Calculated properties

When Hf5B2 [C2/m] is calculated with DFT (r2SCAN), the ΔEf is -0.44 eV/atom. When Cu2Rb3Cl9 [C2/c] is calculated with hybrid DFT (HSE06), the ΔEf is -1.13 eV/atom. We ran r2SCAN+rVV10 on SnHg2Cu2Se5 [Cc] and found that its ΔEf is -0.29 eV/atom. We ran DFT (r2SCAN) on ScGe [I4_1/amd] (no spin) and found that its ΔEf is -0.77 eV/atom. We ran DFT (r2SCAN) on ScLaSr2O5 [P2_1/c] and found that its ΔEf is -3.41 eV/atom. When WVMn2O6 [P1] is calculated with r2SCAN+U, the ΔEf is -2.17 eV/atom. When Ge3As2Se3 [P21] is calculated with r2SCAN+rVV10, the ΔEf is -0.16 eV/atom. When Mo3Ge2 [I4/mcm] is calculated with DFT (r2SCAN), the ΔEf is -0.07 eV/atom. When BiSbSe4 [Cm] is calculated with r2SCAN+rVV10, the ΔEf is -0.29 eV/atom. We ran r2SCAN+rVV10 on CrPdSe3 [P-31m] and found that its ΔEf is -0.50 eV/atom. When Nb5Si3 [P6_3/mcm] is calculated with DFT (r2SCAN), the ΔEf is -0.63 eV/atom. When Nb5Si3 (I4/mcm) is measured, the formation enthalpy is -485.3 kJ/mol, or -0.6287 eV/atom (298 K). We ran DFT (r2SCAN) on Mn2O3 [Pnma] and found that its ΔEf is -2.00 eV/atom. Experiment gives Mn2O3 (cubic, Ia-3) a formation enthalpy of -959 kJ/mol. We ran DFT (r2SCAN) on Al2ZnB2ON4 [P2_1] and found that its ΔEf is -1.43 eV/atom. We ran DFT (r2SCAN) on IrMnV4 [P3m1] and found that its ΔEf is -0.35 eV/atom. When SrIn2O4 [Cmcm] is calculated with DFT (r2SCAN), the ΔEf is -2.20 eV/atom. We ran DFT (r2SCAN) on Be3MgCsF9 [P-6c2] and found that its ΔEf is -3.56 eV/atom.